Calculated properties

Task: estimate the isotropic Eliashberg theory in PBEsol result for Ta2Te (P4/nmm).
Answer: superconducting critical temperature Tc from the isotropic Eliashberg equations 6.2 K

Q: What does r²SCAN give for MnRuAs (P-62m)?
A: The largest atomic magnetic moment is 3.90 Bohr magnetons, the magnitude of the spin polarization at the Fermi level is 50 % and the energy change from FM to the most stable non-FM ordering is 37 meV per magnetic atom.

Task: estimate the HSE result for MgGeTeO6 (P42nm) (temperature: 300).
Answer: lattice thermal cond. κ_latt ∥ c (T = 300 K, HSE06, Boltzmann eq.) 26.32 W/(m K)

Task: estimate the r²SCAN+rVV10 result for Ta7Mo (Cmmm).
Answer: width of the energy window where the principal components of Re ε differ in sign 0.00 eV, C*ab 4, CIE 1976 lightness (L*) 73, red–green coordinate a* 3, b* value -1 and minimum plasma energy over polarizations 6.64 eV

Q: What does r²SCAN+rVV10 give for TlPb3Se4 (Cmmm)?
A: The modulus of elasticity in shear is 20 GPa and the elastic modulus is 53 GPa.

Q: What does G₀W₀@r²SCAN (with r²SCAN's spin-orbit coupling added) give for fergusonite lutetium orthoniobate?
A: The calculated minimum direct band gap (G0W0+SOC) is 5.91 eV and the calculated energy difference between the lowest direct and fundamental quasiparticle gaps (G₀W₀ including spin–orbit coupling) is 0.12 eV.

Q: What does r²SCAN give for Sr8Bi4H2O (I4/mmm)?
A: The cell volume per atom is 29.9 A^3/atom.

Task: estimate the ensemble Monte Carlo (on r²SCAN's valleys corrected by HSE06) result for MgHgSe2 (I-42d) (bands: hse06, direction: fastest, kelvin: 300, field: 100, length: 50).
Answer: maximum of the electron velocity–field curve 1.58 10⁷ cm/s, field E at which electron vd reaches 90% of v_max 32 kV/cm, threshold field Eth for peak electron velocity 41 kV/cm, electron velocity roll-off from the peak field Ep to 2E_p 34 %, drift velocity of electrons in an electric field of 100 kV/cm 0.90 10⁷ cm/s and mean electron energy ⟨E⟩ (F = 100 kV/cm) 1.019 eV

Task: estimate the Ziman's formula (on r²SCAN's electron-phonon coupling, with PBEsol's spin-orbit correction) result for Sc4GeTe3 (I4/mmm).
Answer: relative increase in electron-phonon resistivity with temperature at 300 K in r²SCAN (spin-orbit correction included, if any) 0.361 % per K

Task: estimate the HSE result for Li2SrSnO4 (I-42m).
Answer: calculated band-gap energy 4.53 eV

Task: estimate the HSE result for CuAlSeS (I212121).
Answer: p-type Fermi surface complexity factor calculated with the HSE06 hybrid functional 1.1, mh* in the lightest direction (HSE06) 0.91 mₑ, largest principal hole effective mass (HSE06) 1.26 mₑ, min[E_VB1(k) − E_VB2(k)] for the top two valence bands near the VBM (HSE06) 0.05 eV, assured HSE06 complexity factor for holes 1.1 and assured m*_DOS,h (HSE06) 1.15 mₑ

Q: What does r²SCAN give for ruthenium(VI) oxide (RuO3) (P6322)?
A: The ρ(300 K) for 8 nm × 8 nm wire (r2SCAN, SOC-corrected where applicable) is 37.7 μΩ cm, the r2SCAN Drude scattering time τ of electrons at 300 K, including any SOC correction is 21.6 fs, the phonon contribution to the electrical resistivity at 77 K (Ziman formula) is 1.75 μΩ cm, the r²SCAN intraband plasma frequency with spin-orbit coupling correction, if any is 2.42 eV, the relative increase in electron-phonon resistivity with temperature at 300 K in r²SCAN (spin-orbit correction included, if any) is 0.515 % per K and the resistivity anisotropy ρ_max/ρ_min (r2SCAN, with any spin-orbit correction) is 2.50.

Q: What does AMSET without the carriers' screening of phonons (r²SCAN's bands fitted to HSE06's, with spin-orbit coupling) give for CaMg5O6 (C2/m) (temperature: 900, bands: hse06, carriers: electrons, doping: 19)?
A: The n-type carrier mobility at 900 K computed with AMSET is 10 cm²/(V s), the electron mobility μe at 900 K along the second-highest-mobility axis (AMSET) is 10 cm²/(V s), the relative contribution of polar optical phonons to electron scattering in the pure crystal at 900 K is 99 %, the polar optical phonon scattering rate of electrons in the pure crystal at 900 K is 455.6 per ps, the electron mobility at n = 10¹⁹ cm⁻³ and 900 K (AMSET) is 9 cm²/(V s) and the electrical conductivity at an electron concentration of 10¹⁹ cm⁻³ and 900 K (AMSET) is 14 S/cm.

Q: What does Meep, on r²SCAN+rVV10 give for Ni3Be2Si (P-3m1) (gap: HSE06, wavelength: 207, period: 100, width: 30, height: 150)?
A: The extinction ratio of the wire grid at 207 nm is 24.6 dB and the transmittance of the wire-grid polariser at a wavelength of 207 nm is 33 %.

Task: estimate the r²SCAN+rVV10 result for Ag3Te2 (P-421m).
Answer: E_f -0.04 eV/atom

Task: estimate the r²SCAN+D4 result for Y2GeCl2(0001) (R-3m).
Answer: surface energy γ 0.07 J/m^2

Task: estimate the r²SCAN result for La3Al4Si6 (P-3m1).
Answer: K0 78 GPa

Q: What does r²SCAN give for DyMnFe(011) (Imma)?
A: The surface energy γ is 1.47 J/m^2.

Q: What does PET-MAD, anharmonic (SCPH), static frequency at 300 K, on a structure that the potential relaxed and DFT didn't give for YGa3B4O12 (R32) (temperature: 300)?
A: The static SCPH frequency of the lowest zone-center optical mode at 300 K using an MLIP is 50 1/cm.

Task: estimate the r²SCAN result for PaZr (Pmmn).
Answer: K0 95 GPa

Task: estimate the Boltzmann equation in r²SCAN result for Na2BaSi2O6 (P21).
Answer: relative coherence contribution to the lattice thermal conductivity at 300 K (BTE, r2SCAN) 27.48 %, anisotropy factor κ_lat(max)/κ_lat(min) at T = 300 K from the BTE with the r2SCAN meta-GGA 2.30, r2SCAN phonon thermal conductivity κph in the direction of poorest heat conduction at 300 K 0.94 W/(m K), mean ratio of phonon line width to phonon frequency at 300 K (DFT-BTE, r2SCAN) 4.10 % and Tr(κL)/3 at 300 K from DFT (r2SCAN) and the Boltzmann transport equation 1.47 W/(m K)

Q: What does r²SCAN give for Nd4OsIn (F-43m)?
A: The K0 is 61 GPa.

Task: estimate the r²SCAN+rVV10 result for LiSr4In3 (R-3m).
Answer: ħω_p,a 3.23 eV, plasma frequency along the b axis 3.23 eV, c-axis plasma frequency 3.39 eV and ħω_p (largest principal component) 3.39 eV

Q: What does r²SCAN give for the (111) surface of Mg5Ag3 (I4/mcm)?
A: The electron work function is 3.80 eV.

Q: What does r²SCAN+DMFT at 600 K with a fixed double counting, paramagnetic, with an assumed rate for phonons give for SmMn2 (Cmcm)?
A: The DMFT resistivity at 600 K is 138 μΩ cm and the paramagnetic DMFT Seebeck coefficient at 600 K is 5 uV/K.

Q: What does HSEsol give for CsSmCdTe3 (Cmcm) (remark: 4f moments left out)?
A: The net spin moment is 0.00 μB per atom.

Task: estimate the r²SCAN+rVV10 result for the (111) surface of LiZr2Sb3 (P-4m2).
Answer: surface energy γ 0.88 J/m^2

Task: estimate the r²SCAN result for Ce3Pt3Bi4 (I-43d) (remark: without scattering by electrons or spins; metallic, and in good metals electrons carry most of the heat; the lattice part leaves out scattering by electrons, so may be too high).
Answer: lattice thermal conductivity along the a axis at 300 K from the Boltzmann transport equation with r2SCAN 1.06 W/(m K), b-axis lattice thermal conductivity at 300 K from the Boltzmann transport equation with r2SCAN 1.06 W/(m K), κph ∥ c (300 K, BTE, r2SCAN) 1.06 W/(m K), directionally averaged lattice thermal conductivity κl at 300 K for a monoisotopic composition (Peierls–Boltzmann equation, r2SCAN) 1.14 W/(m K) and lattice contribution to the thermal conductivity at 300 K, maximized over direction (Boltzmann equation, r2SCAN functional) 1.06 W/(m K)

Q: What does r²SCAN+rVV10 give for Bi3OS3 (P63/m)?
A: The crystallographic density Dx is 6.86 g cm⁻³, the energy relative to competing phases is 139 meV per atom, the E_coh is 3.32 eV/atom and the density of states at the Fermi level is 0.22 per eV per atom.

Q: What does r²SCAN give for the (20-21) surface plane of calcium digermanide (CaGe2) (P63mc)?
A: The surface energy γ is 0.86 J/m^2.

Task: estimate the r²SCAN result for B2 strontium monosulfide(110).
Answer: surface energy γ 0.63 J/m^2

Q: What does r²SCAN give for Zr3NiO (Cmcm)?
A: The ρ(300 K) for 8 nm × 8 nm wire (r2SCAN, SOC-corrected where applicable) is 60.5 μΩ cm, the r2SCAN Drude scattering time τ of electrons at 300 K, including any SOC correction is 6.8 fs, the phonon contribution to the resistivity at 77 K from Ziman's formula with the r2SCAN functional and any spin-orbit coupling (SOC) correction is 10.81 μΩ cm, the r²SCAN intraband plasma frequency with spin-orbit coupling correction, if any is 3.29 eV, the relative increase in electron-phonon resistivity with temperature at 300 K in r²SCAN (spin-orbit correction included, if any) is 0.364 % per K and the resistivity anisotropy ρ_max/ρ_min (r2SCAN, with any spin-orbit correction) is 1.72.